Simulation summary

amorphous InGaZnO4 of low density (5.53 g/cm³), O atom (bonded to 2 Ga and 1 Zn at 1.83 to 1.97 Å), defect-free, quenched sample 2 by r2SCAN with semicore states (remark: such values missed their lab check; a learned potential made the glass) → oxygen-17 quadrupolar coupling C_Q 5.61 MHz